MgZn2N2 (space group P-3m1) was studied in rev-vdW-DF2, where its calculated VBM–CBM gap equals 0.28 eV.
Within optB86b-vdW, (NO2)PtF6 (space group Cmmm) is found to have a calculated VBM–CBM gap of 0.00 eV.
Within DFT-r2SCAN, BaCu2Ga (space group R-3m) is found to have a bulk modulus K of 56 GPa.
Within DFT-r2SCAN, the (100) surface of La2ZnO4 (space group Cmce) is found to have a surface formation energy of 0.92 J m-2.
lutetium(III) telluride (space group Fddd) was studied in DFT-r2SCAN, where its interband spacing to the next-higher band at the electron band edge equals 1.10 eV, its smallest energy separation to the next band among states near the valence band maximum equals 0.00 eV, its lowest hole effective mass in any crystal direction equals 0.47 m₀, its maximum eigenvalue of the hole effective-mass tensor equals 0.47 m₀, its energy separation between the VBM and the opposite-spin valence band edge equals 0.00 eV and its splitting between the top two valence bands at the VBM equals 0.00 eV.
Ho2Ir5B4 (space group Fmmm) was studied in r2SCAN+rVV10, where its atomic volume equals 13.6 Å^3/atom.
Within anisotropic Eliashberg theory in r2SCAN, Mo2Si (space group Fddd) is found to have an anisotropic Eliashberg Tc (r2SCAN, with any spin-orbit correction) of 0.5 K.
Within time-dependent r2SCAN, B4 zinc oxide is found to have a TDDFT principal electron energy-loss peak position of 19.5 eV.
Within AMSET without the carriers' screening of phonons (r2SCAN's bands fitted to HSE06's, with spin-orbit coupling), orthorhombic lanthanum tantalate is found to have a hole mobility at 600 K (AMSET) of 1 cm2/V·s, an AMSET-calculated p-type power factor maximized over carrier concentration at 600 K of 3.1 μW/(cm K²), an AMSET-predicted Seebeck coefficient α at nh = 10¹⁹ cm⁻³ and T = 600 K of 562 μV/K, a dimensionless figure of merit at 600 K, optimized over hole concentration, for an assumed phonon thermal conductivity of 0.17, a second-best-axis μp at 600 K computed with AMSET of 0.0 cm2/V·s and an inverse hole lifetime due to polar phonons in the impurity-free crystal at 600 K of 488.5 per ps.
Within r2SCAN+rVV10, MgSbF5 (space group P-1) is found to have a magnetic moment of 0.00 μ_B/atom.
Cu2HfIn (space group Fm-3m) was studied in DFT-r2SCAN, where its spin polarization P of the electric current (P < 0 for minority spin) equals 0.00 %, its lowest plasma frequency ωp along any direction equals 5.65 eV, its largest principal plasma frequency equals 5.65 eV, its electron mean free path–resistivity product λρ_0 equals 12.5 10⁻¹⁶ Ω m², its best-axis resistivity scaling figure of merit ρ0 × λ equals 12.5 10⁻¹⁶ Ω m² and its ρ × λ (worst-case axis) equals 12.5 10⁻¹⁶ Ω m².
Within r2SCAN+rVV10, Mo2O3 (space group P4/mbm) is found to have a magnetic moment of 0.00 μ_B/atom.